First-principles data

AlH(CH3)F on the Al/Ru-terminated (110) surface of RuAl by rev-vdW-DF2 (remark: some starts fell apart, so it may be short-lived) -> minimum bond length from adsorbed-species aluminum to surface ruthenium 2.51 Å, shortest bond between an Al atom of the adsorbate and an Al atom of the surface 2.74 Å, minimum bond length from adsorbed-species fluorine to surface aluminum 1.96 Å, minimum bond length from adsorbed-species hydrogen to surface ruthenium 1.68 Å, aluminum–carbon bond length in the adsorbate 1.95 Å, carbon–hydrogen bond length in the adsorbate 1.10 Å